First-principles data

TS1 for Ge-O cleavage of Ge(OH)F₂-OGe(OH)₃ (GeO₂ cluster model) by HF + H₃O⁺ in aqueous solution, 3 further explicit waters, etchant at 1 mol/L, its parts already together, associative path; at this point: Ge-F forms and H transfer by B3LYP-D4/C-PCM -> distance between the central Ge and the leaving O 1.737 Å, magnitude of the imaginary wavenumber 58 1/cm, forming Ge–F bond distance 2.672 Å, angle θ between the incipient bond and the bond to the leaving group (LG) 80 deg
CH₃CH₂NHCH₃ adsorbate on the Ni/Si-terminated NiSi(111) facet by detailed balance with unit sticking on optB88-vdW//rev-vdW-DF2 (remark: the same calculation in rev-vdW-DF2 missed its lab check on binding energies) -> log10 of the desorption rate constant in s⁻¹ at 200 °C 1.3, log10 of the desorption rate constant in s⁻¹ at 300 °C 4.1, log10 of the desorption rate constant in s⁻¹ at 400 °C 5.9
nitrided SiO2 on Si0.75Ge0.25(110) strained to Si, mean line of the regular Si atoms inside the amorphous SiO2 in a stack by PBEsol ΔSCF on HSE06 geometries (remark: one small model of the interface; includes this model's interface dipole) -> Si 2p binding energy relative to the Si₀.₇₅Ge₀.₂₅ VBM, calibrated to one measured peak 103.46 eV
isolated Ge⁰–Hf⁰ atom pair, lowest electronic state found, relative to the separate atoms by scalar-relativistic PBE0 (remark: not checked against measurements; lacks spin-orbit coupling, which matters here) -> two-body interaction energy at 1 Å separation 174.9 eV, two-body interaction energy at 1.1 Å separation 111.0 eV, two-body interaction energy at 1.2 Å separation 70.61 eV, two-body interaction energy at 1.3 Å separation 45.16 eV, two-body interaction energy at 1.4 Å separation 28.78 eV, two-body interaction energy at 1.5 Å separation 18.08 eV